Computed values

According to DD-r2SCANH, ZnNi2V2O8 in Cmce, No. 64 has a theoretical band gap of 4.04 eV.

Experiment gives unstrained WSe2 (P63/mmc) a band gap of 1.16 eV (single crystal, indirect, photocurrent spectroscopy). At the GW (G0W0 from HSE06) level, 2H-tungsten diselenide in P63/mmc, No. 194 (+1.5% (0001) biaxial strain) shows a theoretical band gap of 1.44 eV.

At the HSE06 level, Mo2AlC in R-3m, No. 166 (keeping the Ti2AlC lattice) shows a theoretical band gap of 0.00 eV.

As measured, unstrained CuAlSe2 (chalcopyrite, I-42d) has a band gap of 2.71 eV. According to HSE06+D3, CuAu-ordered copper aluminum diselenide in P-4m2, No. 115 (uniaxial strain ∥ [110]: -0.8%) has a theoretical band gap of 2.14 eV.

At the vdW-DF-cx level, Mn5Ir in C2/m (remark: not the ground state) shows a theoretical band gap of 0.00 eV.

At the HISS level, aluminum diboride in P6/mmm, No. 191 (uniaxial strain ∥ [0001]: -1%) shows a theoretical band gap of 0.00 eV.

According to HSE06, ScInS2 in P63/mmc, No. 194 (-4.5% (0001) biaxial strain) has a theoretical band gap of 0.92 eV.

In experiments on TiNi2Al (Heusler, Fm-3m), the band gap is 0 eV (a metal, no gap). According to HSEsol+SOC, TiNi2Al in P4/mmm, No. 123 has a theoretical band gap of 0.00 eV.

According to DD-RSH-CAM, Mg2SbN3 in Cmc21, No. 36 (keeping the Mg2AsN3 lattice) has a theoretical band gap of 3.88 eV.

At the MS0 level, LiNbO2 in P63/mmc (-3% uniaxial strain along [11-20], other dimensions held) shows a theoretical band gap of 1.76 eV.

At the rev-vdW-DF2 level, Ti3NbRu in R3m, No. 160 shows a theoretical band gap of 0.00 eV.

According to HSE06, TiHfZr2 in Cmmm has a theoretical band gap of 0.00 eV.

According to r2SCAN+rVV10, AlBN2 in Pm, No. 6 (uniaxial strain ∥ [100]: +1%) has a theoretical band gap of 1.96 eV.

At the rMS-RPBEl level, V2Pd2C in R-3m, No. 166 shows a theoretical band gap of 0.00 eV.

According to r2SCAN-L, ScSbSe in I4/mmm, No. 139 has a theoretical band gap of 0.00 eV.

At the HSE06 level, ZrPdLi in Fmm2, No. 42 shows a theoretical band gap of 0.00 eV.